Calculated properties

Formula	Space group	Case	Method	Remark	Shear stress [GPa]
BiInCs2Cl6	P4/mmm, no. 123	sheared by +4.5% between the [110] and [001] axes	LDA	-	0.111
Mg5Hg3	P63/mcm	+1.5% shear strain between [1-100] and [11-20]	PBE	-	0.382
Al2PCl2Br	P2/m, no. 10	sheared by +4.5% between the [001] and [010] axes	PBE+D3(BJ)	doubtful: the cell may not be fully relaxed	0.361
Al12MoWTa2	Pmmm, no. 47	sheared by +3% between the [001] and [010] axes	EAM (force field)	-	1.085
Ge3Si2C	Cm, no. 8	sheared by +3% between the [001] and [010] axes	PBEsol	-	1.235
Re2Mo2S5Se3	Pm, no. 6	sheared by +3% between the [010] and [001] axes	PBE+D3(BJ)	-	0.693
BaSrTi2O6	I4mm	+3% shear strain between [001] and [100]	PBE	-	2.314
CuMo9Ti2	C2/m, no. 12	sheared by +2.25% between the [100] and [001] axes	PBEsol	doubtful	1.999